Simulation summary

We ran transition-state theory on r2SCAN+rVV10 on the reaction [C6H12BO2]* + HfCl4 → Cl* + [C6H12BO2]HfCl3* at a full inhibitor layer of pinacolborane (bound by HBpin → BC6H12O2* + ½ H2; 2.7 per nm²) on bare Cu(111) (1.48 nm² cell, gas at 10 Pa) (remark: not checked against measurements; from a constrained structure, not a true saddle; the product can fall back, so it assumes a further step that takes 1 s; the top may be a constrained point on the way into the layer; with estimated vibrations) and found that its log10(r_net / s⁻¹) per site at 150 °C, competing reactions neglected is -14.5, its log10(r_net / s⁻¹) per site at 250 °C, competing reactions neglected is -12.9 and its log10(r_net / s⁻¹) per site at 350 °C, competing reactions neglected is -12.9. We ran transition-state theory on ωB97M-V//r2SCAN+rVV10 on the reaction O-H* + HfCl4 → O-HfCl3* + HCl at a full inhibitor layer of (tert-butyl)(dimethylamino)dimethylsilane (bound by SiMe2(tBu)(NMe2) + H* → SiC6H15* + C2H7N; 2.1 per nm²) on amorphous SiO2 film surface with an areal OH density of 4.1/nm² (1.45 nm² cell, gas at 10 Pa) (remark: not checked against measurements; one patch of a glass that a learned potential made; the slab has a lower form; with estimated vibrations) and found that its log10(r_net / s⁻¹) per site at 150 °C, competing reactions neglected is 0.1, its log10(r_net / s⁻¹) per site at 250 °C, competing reactions neglected is -0.1 and its log10(r_net / s⁻¹) per site at 350 °C, competing reactions neglected is -0.2. When the reaction HfCl4 → HfCl3* + Cl* at a full inhibitor layer of 1-hexyne (bound by BuCCH + OH* → C6H9* + H2O; 5.0 per nm²), less one molecule per cell, on amorphous HfO2 film surface with an areal OH density of 6.7/nm² (1.19 nm² cell, gas at 10 Pa) is calculated with transition-state theory on r2SCAN+rVV10 (remark: not checked against measurements; from a constrained structure, not a true saddle; one patch of a glass that a learned potential made; the product can fall back, so it assumes a further step that takes 1 s; the top may be a constrained point on the way into the layer; with estimated vibrations), the log10(r_net / s⁻¹) per site at 150 °C, competing reactions neglected is 0.7, the log10(r_net / s⁻¹) per site at 250 °C, competing reactions neglected is 0.0 and the log10(r_net / s⁻¹) per site at 350 °C, competing reactions neglected is -2.0. When the reaction [C2H3O2]* + Mo(CO)6 → [C2H3O2]Mo(CO)5* + CO at a full inhibitor layer of acetic acid (bound by AcOH → C2H3O2* + ½ H2; 5.6 per nm²) on clean TiN(100) surface (1.78 nm² cell, gas at 10 Pa) is calculated with transition-state theory on optB88-vdW//r2SCAN+rVV10 (remark: not checked against measurements; other bonds change too; with estimated vibrations), the log10(r_net / s⁻¹) per site at 150 °C, competing reactions neglected is -22.6, the log10(r_net / s⁻¹) per site at 250 °C, competing reactions neglected is -18.6 and the log10(r_net / s⁻¹) per site at 350 °C, competing reactions neglected is -15.9. When the reaction Ru(EtCp)2 → C14H17Ru* + H* (by C-H scission; Ru(EtCp)2 = bis(ethylcyclopentadienyl)ruthenium) at a full inhibitor layer of (dimethylamino)dimethyl(octyl)silane (bound by SiMe2(nOct)(NMe2) → SiC12H28N* + ½ H2; 1.9 per nm²) on clean (0001) facet of Ru (1.57 nm² cell, gas at 10 Pa) is calculated with transition-state theory on r2SCAN+rVV10 (remark: not checked against measurements; assumes that the H is carried off; with estimated vibrations), the log10(r_net / s⁻¹) per site at 150 °C, competing reactions neglected is -0.1, the log10(r_net / s⁻¹) per site at 250 °C, competing reactions neglected is -0.4 and the log10(r_net / s⁻¹) per site at 350 °C, competing reactions neglected is -0.5. We ran transition-state theory on rev-vdW-DF2//r2SCAN+rVV10 on the reaction Mo(cht)(CO)3 → Mo(cht)(CO)2* + CO* (Mo(cht)(CO)3 = tricarbonyl(cycloheptatriene)molybdenum) at a full inhibitor layer of 3-hexyne (bound by hexyne → C6H9* + ½ H2; 3.4 per nm²), less one molecule per cell, on bare W(110) (1.48 nm² cell, gas at 10 Pa) (remark: not checked against measurements; a spectator ligand has slipped on or left its metal; from a constrained structure, not a true saddle; the rate leaves out the wait in a deeper state, so may be far too fast; the top may be a constrained point on the way into the layer; with estimated vibrations) and found that its log10(r_net / s⁻¹) per site at 150 °C, competing reactions neglected is -1.5, its log10(r_net / s⁻¹) per site at 250 °C, competing reactions neglected is -2.0 and its log10(r_net / s⁻¹) per site at 350 °C, competing reactions neglected is -2.3. We ran transition-state theory on HSE06-D3(BJ)//r2SCAN+rVV10 on the reaction Ru(C5H5)(C5H4)* + H2 → RuH(C5H4)* + CpH on wurtzite CoO(0001) with 5.7 bridging OH per nm² (a model of cobalt's native oxide), carrying the product of RuCp2 → C10H9Ru* + H* (by C-H scission, and then H2O leaves to the gas, taking the surface's OH with it) (1.40 nm² cell, gas at 10 Pa) (remark: not checked against measurements; the precursor's own reaction is doubtful) and found that its log10(r_net / s⁻¹) per site at 150 °C, competing reactions neglected is -26.5, its log10(r_net / s⁻¹) per site at 250 °C, competing reactions neglected is -19.9, its log10(r_net / s⁻¹) per site at 350 °C, competing reactions neglected is -15.5 and its log10(r_net / s⁻¹) per site at 450 °C, competing reactions neglected is -12.4. When the reaction MoOF4 → MoOF3* + F* at a full inhibitor layer of acetic acid (bound by AcOH → C2H3O* + O* + ½ H2; 3.9 per nm²) on clean (110) facet of Mo (1.54 nm² cell, gas at 10 Pa) is calculated with transition-state theory on optB88-vdW//r2SCAN+rVV10 (remark: not checked against measurements; the product can fall back, so it assumes a further step that takes 1 s; with estimated vibrations), the log10(r_net / s⁻¹) per site at 250 °C, competing reactions neglected is -1.9, the log10(r_net / s⁻¹) per site at 400 °C, competing reactions neglected is -3.2 and the log10(r_net / s⁻¹) per site at 550 °C, competing reactions neglected is -5.0. When the reaction Si-H* + Hf(NEtMe)4 → Si-Hf(NEtMe)3* + HNEtMe (Hf(NEtMe)4 = tetrakis(ethylmethylamido)hafnium) on 2×1 reconstruction of Si(100) with one OH and one H coadsorbed on each dimer and OH at the same end of every dimer in a row (1.18 nm² cell, gas at 10 Pa) is calculated with transition-state theory on ωB97M-V//r2SCAN+rVV10 (remark: r2SCAN+rVV10 missed its lab check on sticking probabilities; crowded by its periodic images; with estimated vibrations), the log10(r_net / s⁻¹) per site at 150 °C, competing reactions neglected is -4.5, the log10(r_net / s⁻¹) per site at 250 °C, competing reactions neglected is -4.7, the log10(r_net / s⁻¹) per site at 350 °C, competing reactions neglected is -4.8 and the log10(r_net / s⁻¹) per site at 450 °C, competing reactions neglected is -4.8.